First-principles data

[r2SCAN+rVV10] MgCuZn [P6₃/mmc, No. 194]: magnetization M = 0.00 μ_B/atom
[r2SCAN] CsNa2PS4 [I-42m]: magnetization M = 0.00 μ_B/atom
[r2SCAN] InS [P63/mmc]: magnetization M = 0.00 μ_B/atom
[r2SCAN+rVV10] RbPbSnH [P3m1, No. 156]: magnetization M = 0.00 μ_B/atom
[r2SCAN+rVV10] CaCuSi [P-6m2, No. 187]: magnetization M = 0.00 μ_B/atom
[r2SCAN] Li₃RhAl₂ [P4/mmm, No. 123]: magnetization M = 0.00 μ_B/atom
[PBE] ThMoB2 [Pnma]: magnetization M = 0.00 μ_B/atom
[r2SCAN] Ti₅Si₃O [P6₃/mcm, No. 193]: magnetization M = 0.00 μ_B/atom
[r2SCAN+D4] GaOF [Pnma, No. 62]: magnetization M = 0.00 μ_B/atom
[r2SCAN] ordered Sr₀.₅Ca₀.₅Tl₇ [P-6m2, No. 187]: magnetization M = 0.00 μ_B/atom
[r2SCAN+rVV10] Cd₃I₄BrCl [Pmmn, No. 59]: magnetization M = 0.00 μ_B/atom
[r2SCAN] Na2AgAuF4 [P2/m]: magnetization M = 0.00 μ_B/atom